DFT results

| formula | system | method | remark | harmonic wavenumber of the band's lowest mode [cm-1] | harmonic wavenumber of the band's highest mode [cm-1] | harmonic wavenumber (as seen by a field normal to the surface) [cm-1] | harmonic wavenumber (as seen by a field parallel to the surface) [cm-1] |
|---|---|---|---|---|---|---|---|
| Q³ α-cristobalite SiO2(101) surface (4.9 SiOH nm⁻²) | band of the bend of OH bonded to Si (mixed with the Si-O stretch of OH bonded to Si; motion of the slab's own bonds; the lower in wavenumber of 2 such; 2 modes per cell) at the reacting site before the step O-HfCl3* + glycol → O-HfCl2(OCH2CH2OH)* + HCl (earlier: HfCl4 binds at O-H and loses Cl as HCl), in-plane cell area of 1.6 nm² | r2SCAN+rVV10 | such values missed their lab check in r2SCAN+rVV10; less sure, as it couples to atoms that were held | 858 | 870 | 869 | 859 |